Calculated properties

At the r2SCAN level, CaInAl intermetallic (Pnma) shows an absorption of a small sphere in water (400 to 700 nm) of 11 μm²/μm³ and an absorption of a small sphere in water (700 to 1350 nm) of 4.5 μm²/μm³. At the r2SCAN level, Y4Cu2AuZn intermetallic (R-3m) shows an absorption of a small sphere in water (400 to 700 nm) of 25 μm²/μm³ and an absorption of a small sphere in water (700 to 1350 nm) of 8.0 μm²/μm³. According to r2SCAN, thorium gold silicide (Th3Au2Si4) (C2/m) has an absorption of a small sphere in water (400 to 700 nm) of 16 μm²/μm³ and an absorption of a small sphere in water (700 to 1350 nm) of 4.8 μm²/μm³. At the r2SCAN level, DyAg2In intermetallic (Fm-3m) shows an absorption of a small sphere in water (400 to 700 nm) of 18 μm²/μm³ and an absorption of a small sphere in water (700 to 1350 nm) of 6.2 μm²/μm³. At the r2SCAN level, HfTiNbAu intermetallic (P4mm) shows an absorption of a small sphere in water (400 to 700 nm) of 15 μm²/μm³ and an absorption of a small sphere in water (700 to 1350 nm) of 5.0 μm²/μm³. According to r2SCAN+rVV10, Ni3PdTe8 (C2/m) has an absorption of a small sphere in water (400 to 700 nm) of 21 μm²/μm³ and an absorption of a small sphere in water (700 to 1350 nm) of 5.5 μm²/μm³. According to r2SCAN, Sc3NiIr2Sn3 intermetallic (P-62m) has an absorption of a small sphere in water (400 to 700 nm) of 11 μm²/μm³ and an absorption of a small sphere in water (700 to 1350 nm) of 4.0 μm²/μm³. At the r2SCAN level, LaMg4Zn8 (I4/mmm) shows an absorption of a small sphere in water (400 to 700 nm) of 9.9 μm²/μm³ and an absorption of a small sphere in water (700 to 1350 nm) of 2.6 μm²/μm³. At the r2SCAN level, calcium magnesium rhodium germanide (Ca2MgRh4Ge3) (P-4m2) shows an absorption of a small sphere in water (400 to 700 nm) of 20 μm²/μm³ and an absorption of a small sphere in water (700 to 1350 nm) of 5.1 μm²/μm³. At the r2SCAN level, SrPt4Bi intermetallic (F-43m) shows an absorption of a small sphere in water (400 to 700 nm) of 15 μm²/μm³ and an absorption of a small sphere in water (700 to 1350 nm) of 4.3 μm²/μm³. According to r2SCAN, calcium palladium indium silicide (Ca2Pd4InSi3) (P-4m2) has an absorption of a small sphere in water (400 to 700 nm) of 35 μm²/μm³ and an absorption of a small sphere in water (700 to 1350 nm) of 4.9 μm²/μm³. According to r2SCAN, Ti2TaW intermetallic (Imma) has an absorption of a small sphere in water (400 to 700 nm) of 14 μm²/μm³ and an absorption of a small sphere in water (700 to 1350 nm) of 5.3 μm²/μm³. At the r2SCAN level, BaCaMgIn (F-43m) shows an absorption of a small sphere in water (400 to 700 nm) of 28 μm²/μm³ and an absorption of a small sphere in water (700 to 1350 nm) of 6.8 μm²/μm³. At the r2SCAN level, CoRh4ZnGa2 intermetallic (P4/mmm) shows an absorption of a small sphere in water (400 to 700 nm) of 14 μm²/μm³ and an absorption of a small sphere in water (700 to 1350 nm) of 4.7 μm²/μm³. At the r2SCAN level, yttrium tantalum boride (YTaB4) (P6/mmm) shows an absorption of a small sphere in water (400 to 700 nm) of 14 μm²/μm³ and an absorption of a small sphere in water (700 to 1350 nm) of 5.0 μm²/μm³. At the r2SCAN level, Ca2Zn2Sn3 (Cmcm) shows an absorption of a small sphere in water (400 to 700 nm) of 13 μm²/μm³ and an absorption of a small sphere in water (700 to 1350 nm) of 4.6 μm²/μm³.